Computed values

We ran Stillinger-Weber (force field) on Cd4SSeTe2 (R3m) (+4.5% biaxial strain in the (0001) plane) and found that its ΔE vs. the undeformed cell is 34.44 meV/atom and its average in-plane normal stress (+ tensile, − compressive) is 3.933 GPa.

We ran DFT (PBE) on a sheet of SnGeRhVTe6 and found that its largest local magnetic moment (spin contribution) is 1.837 μ_B.